Calculated properties

* ferroelectric orthorhombic phase of HfO<sub>2</sub> with 12.5% Ce on cation sites, the dopants filling neighbouring cation layers perpendicular to [100] one after another, unclamped Hf<sub>28</sub>Ce<sub>4</sub>O<sub>64</sub> supercell, homogeneous polarization inversion that interconverts the polar and nonpolar layers: r2SCAN+rVV10 average anion displacement during polarization switching, measured against the cations 0.564 Å, anion effective charge Z<sub>eff</sub> averaged over its displacement -1.92 e
* Lu-doped polar orthorhombic ZrO<sub>2</sub> (Pca2₁) with Lu on 12.5% of cation sites and charge-compensating vacancies on 3.12% of O sites, σ = 0, one Zr<sub>28</sub>Lu<sub>4</sub>O<sub>62</sub> SQS supercell, coherent polarization reversal with polar/spacer layer exchange: r2SCAN+rVV10 average anion displacement during polarization switching, measured against the cations 0.455 Å, anion effective charge Z<sub>eff</sub> averaged over its displacement -1.99 e
* wurtzite-type AlN with indium substituted on 33.3% of the cation sites, film orientation (0001), biaxial strain 0%, one Al<sub>32</sub>In<sub>16</sub>N<sub>48</sub> SQS, switching path: uniform, via layered hexagonal: r2SCAN+rVV10 average anion displacement during polarization switching, measured against the cations 1.257 Å, anion effective charge Z<sub>eff</sub> averaged over its displacement -2.97 e
* Mg-doped polar orthorhombic ZrO<sub>2</sub> (Pca2₁) with Mg on 3.12% of cation sites and charge-compensating vacancies on 1.56% of O sites, -1% biaxially strained (111) film, disorder represented by a single Zr<sub>31</sub>MgO<sub>63</sub> SQS, concerted polarization flip via Pbcm as the oxygens pass between cations from one side of their plane to the other: r2SCAN+rVV10 average anion displacement during polarization switching, measured against the cations 0.689 Å, anion effective charge Z<sub>eff</sub> averaged over its displacement -1.99 e
* Pca2₁ HfO<sub>2</sub> with 6.25% Te on the cation sites, σ = 0, one Hf<sub>30</sub>Te<sub>2</sub>O<sub>64</sub> SQS supercell, coherent polarization reversal with polar/spacer layer exchange: r2SCAN+rVV10 average anion displacement during polarization switching, measured against the cations 0.553 Å, anion effective charge Z<sub>eff</sub> averaged over its displacement -1.87 e
* polar orthorhombic (Pca21) Hf0.5Zr0.5O2 with Dy on 6.25% of the cation sites and compensating vacancies on 1.56% of the O sites, stress-free, one quasi-random Hf15Zr15Dy2O63 cell, uniform polarization reversal with oxygen crossing the cation planes, through Pbcm: r2SCAN+rVV10 average anion displacement during polarization switching, measured against the cations 0.703 Å, anion effective charge Z<sub>eff</sub> averaged over its displacement -2.02 e
* polar orthorhombic (Pca21) ZrO2 with Sr on 3.12% of the cation sites and compensating vacancies on 1.56% of the O sites, (001) film at 0% biaxial strain, one quasi-random Zr31SrO63 cell, uniform polarization reversal through the tetragonal structure: r2SCAN+rVV10 average anion displacement during polarization switching, measured against the cations 0.527 Å, anion effective charge Z<sub>eff</sub> averaged over its displacement -1.98 e
* Y-doped polar orthorhombic Hf<sub>0.5</sub>Zr<sub>0.5</sub>O<sub>2</sub> (Pca2₁) with Y on 6.25% of cation sites and charge-compensating vacancies on 1.56% of O sites, (001) epitaxial film, biaxial strain of -3%, alloy modelled by one Hf<sub>15</sub>Zr<sub>15</sub>Y<sub>2</sub>O<sub>63</sub> SQS, spatially uniform switching via a tetragonal structure: r2SCAN+rVV10 average anion displacement during polarization switching, measured against the cations 0.567 Å, anion effective charge Z<sub>eff</sub> averaged over its displacement -2.07 e
* Mg-doped polar orthorhombic Hf<sub>0.5</sub>Zr<sub>0.5</sub>O<sub>2</sub> (Pca2₁) with Mg on 6.25% of cation sites and charge-compensating vacancies on 3.12% of O sites, σ = 0, one Hf<sub>15</sub>Zr<sub>15</sub>Mg<sub>2</sub>O<sub>62</sub> SQS supercell, coherent polarization reversal with polar/spacer layer exchange: r2SCAN+rVV10 average anion displacement during polarization switching, measured against the cations 0.493 Å, anion effective charge Z<sub>eff</sub> averaged over its displacement -1.97 e
* Pca2₁ HfO<sub>2</sub> with 3.12% Te on the cation sites, σ = 0, one Hf<sub>31</sub>TeO<sub>64</sub> SQS supercell, coherent polarization reversal with polar/spacer layer exchange: r2SCAN+rVV10 average anion displacement during polarization switching, measured against the cations 0.564 Å, anion effective charge Z<sub>eff</sub> averaged over its displacement -1.91 e
* Ba-doped polar orthorhombic ZrO<sub>2</sub> (Pca2₁) with Ba on 3.12% of cation sites and charge-compensating vacancies on 1.56% of O sites, -2% biaxially strained (111) film, disorder represented by a single Zr<sub>31</sub>BaO<sub>63</sub> SQS, concerted polarization flip, polar and spacer layers exchanging roles: r2SCAN+rVV10 average anion displacement during polarization switching, measured against the cations 0.545 Å, anion effective charge Z<sub>eff</sub> averaged over its displacement -1.97 e
* Al,Y-codoped polar orthorhombic (Pca2_1) ZrO<sub>2</sub> with Al on 3.12% and Y on 3.12% of the cation sites and compensating vacancies on 1.56% of the O sites, unstressed, one Zr<sub>30</sub>AlYO<sub>63</sub> SQS, uniform polarization inversion, polar → tetragonal → reversed polar: r2SCAN+rVV10 average anion displacement during polarization switching, measured against the cations 0.483 Å, anion effective charge Z<sub>eff</sub> averaged over its displacement -1.96 e
* Pca2₁ HfO<sub>2</sub> with 18.8% Ti on the cation sites, σ = 0, one Hf<sub>26</sub>Ti<sub>6</sub>O<sub>64</sub> SQS supercell, coherent polarization reversal with polar/spacer layer exchange: r2SCAN+rVV10 average anion displacement during polarization switching, measured against the cations 0.508 Å, anion effective charge Z<sub>eff</sub> averaged over its displacement -1.95 e
* polar Pca2₁ phase of ZrO<sub>2</sub> with 12.5 cat.% Gd and 12.5 cat.% Nb, zero pressure, single Zr<sub>24</sub>Gd<sub>4</sub>Nb<sub>4</sub>O<sub>64</sub> SQS realization, uniform (no nucleation or domain walls) switching via Pbcm with through-plane O displacement past the cations: r2SCAN+rVV10 average anion displacement during polarization switching, measured against the cations 0.714 Å, anion effective charge Z<sub>eff</sub> averaged over its displacement -2.01 e
* polar orthorhombic (Pca21) Hf0.5Zr0.5O2 with Ga on 6.25% of the cation sites and compensating vacancies on 1.56% of the O sites, (111) film at -1% biaxial strain, one quasi-random Hf15Zr15Ga2O63 cell, uniform polarization reversal with oxygen crossing the cation planes, through Pbcm: r2SCAN+rVV10 average anion displacement during polarization switching, measured against the cations 0.735 Å, anion effective charge Z<sub>eff</sub> averaged over its displacement -2.02 e
* wurtzite-structure AlN with an overall cation-site In fraction of 16.7% and the dopants filling adjacent cation layers along c in turn, homogeneous ferroelectric switching via the layered hexagonal (h-BN-like) state, Al<sub>40</sub>In<sub>8</sub>N<sub>48</sub> supercell, zero external stress: r2SCAN+rVV10 average anion displacement during polarization switching, measured against the cations 1.254 Å, anion effective charge Z<sub>eff</sub> averaged over its displacement -2.95 e